Computed values

Formula, Symmetry, Case, Functional, Remark, ΔE_sub [eV]
TiSSe, -, "sulfur-site antimony in a sheet, 1 in every 12 substituted", GGA-PBEsol, -, 2.52
HfSnZr2O6S2, "Fmm2, No. 42", "zirconium-site niobium, 1 in every 4 substituted", MACE-MPA-0 (machine-learned potential), -, 2.38
HfSTe, "P3m1, No. 156", "sulfur-site arsenic, 1 in every 9 substituted", LDA, doubtful: it includes the strain energy of another functional's geometry, 1.88
ε-ZrH2, I4/mmm, "O substituting for H, 1 in 32", r²SCAN, -, -3.89